Q: What does PBEsol give for a (10-10) film of ZnTe (about 11 Å thick, with Se for the outermost Te)?
A: The average nearest-neighbor distance is 2.499 angstrom, the distance between the outermost atomic planes is 8.513 angstrom and the first-neighbor distance from a substitutional site to the film's host atoms is 2.337 angstrom.

Task: estimate the PBE result for an AgSbSeTe(11-20) slab [P3m1, #156] (film thickness 4.2 Å).
Answer: calculated band gap E<sub>g</sub> 1.69 eV